| Formula | Space group | Case | Theory | Result |
|---|---|---|---|---|
| LaFeC2 | Cc | - | TASK | electronic DOS in a window of about ±0.2 eV centered on the Fermi energy 0.523 states/eV per atom; spin polarization around the Fermi energy -38.98 %; largest local magnetic moment (spin contribution) 2.059 μB |
| monoclinic PtAuO₂ | P2/m | uniaxial [001] strain of -3%, laterally clamped | TM | electronic DOS in a window of about ±0.2 eV centered on the Fermi energy 0.348 states/eV per atom |
| La2YBiTe2 | Imm2 | -2.4% uniaxial strain along [001] | LDA | electronic DOS in a window of about ±0.2 eV centered on the Fermi energy 0.511 states/eV per atom |
| monoclinic HfTi₅Sn₂O | Cm | lattice parameters set to Ti₅CrSn₂O values | SOGGA | electronic DOS in a window of about ±0.2 eV centered on the Fermi energy 0.815 states/eV per atom |